Computed values

Crystal & Space group & Method & Result \\
\hline
Li4MnHfO6 & C2 & r2SCAN+U & Mn magnetic moment 2.63 μB \\
Cs2RbMnF6 & I4/m & r2SCAN+U & Mn magnetic moment 3.30 μB \\
K2AcNp3O12 & R-3m & r2SCAN meta-GGA & Np magnetic moment 0.59 μB \\
GdRh3Si2 & P6/mmm & r2SCAN meta-GGA & Gd magnetic moment 7.08 μB; Rh magnetic moment -0.04 μB \\
RuNb3(PO4)6 & R3 & r2SCAN meta-GGA & Ru magnetic moment 0.65 μB \\
BeAm2Si2O7 & P-421m & r2SCAN meta-GGA & Am magnetic moment 6.20 μB \\
K2AgCeBr6 & P21/c & r2SCAN+U & Ce magnetic moment 1.01 μB \\
Mn2Co2IrPdAl2 & P-4m2 & r2SCAN meta-GGA & Mn magnetic moment 3.46 μB; Ir magnetic moment 0.11 μB; Pd magnetic moment 0.23 μB; Al magnetic moment -0.09 μB \\
Y2TiGaN & P4/mmm & r2SCAN meta-GGA & Y magnetic moment 0.06 μB; Ti magnetic moment 0.82 μB; Ga magnetic moment -0.11 μB; N magnetic moment -0.08 μB \\
Mg3CrAu12 & P4/mmm & r2SCAN meta-GGA & Cr magnetic moment 3.92 μB \\
TiTcBe4 & F-43m & r2SCAN meta-GGA & Tc magnetic moment 0.08 μB \\
Ni2Rh3Pt8 & P-1 & r2SCAN meta-GGA & Ni magnetic moment 1.14 μB \\
Co5Al & C2/m & r2SCAN meta-GGA & Al magnetic moment -0.07 μB \\
Gd3NiPdAgIn3 & P-6 & r2SCAN meta-GGA & Gd magnetic moment 7.14 μB; Ni magnetic moment 0.03 μB; Pd magnetic moment -0.03 μB; Ag magnetic moment 0.04 μB \\
La3SnO3 & C2/m & r2SCAN meta-GGA & Sn magnetic moment 0.13 μB \\
Cs2U2SnTe6 & C2/m & r2SCAN+rVV10 & U magnetic moment 2.24 μB \\
Ca2MnIr2 & Immm & r2SCAN meta-GGA & Ir magnetic moment 0.19 μB \\
Y2CrNiSi2C & Cm & r2SCAN meta-GGA & Cr magnetic moment 1.22 μB; Ni magnetic moment -0.08 μB; C magnetic moment -0.11 μB \\
BaNiCo3O8 & R-3m & r2SCAN+U & Ni magnetic moment -1.52 μB; Co magnetic moment 0.85 μB \\
Co2AlSi & P4/mmm & r2SCAN meta-GGA & Co magnetic moment 0.74 μB \\
Li2CdNpF8 & I-4 & r2SCAN meta-GGA & Np magnetic moment 2.62 μB \\
LaYMg & C2/m & r2SCAN meta-GGA & Y magnetic moment 0.18 μB \\
V2Co9Ni & P4/mmm & r2SCAN meta-GGA & V magnetic moment -1.17 μB; Ni magnetic moment 0.88 μB \\
C15 Laves phase GdRu2 & Fd-3m & r2SCAN meta-GGA & Gd magnetic moment 7.25 μB; Ru magnetic moment -1.01 μB \\